DFT results

Ba2CuWO6 (space group I4/mmm), (112) surface, ending in half a plane of O over O, from the bulk band edges by HSE06 -> E_vac − E_CBM 3.36 eV
CaCrO₄ (space group I4₁/amd, tetragonal), (101) surface, O termination above Cr, O and 2 O, from the bulk band edges by r2SCAN -> E_vac − E_CBM 6.57 eV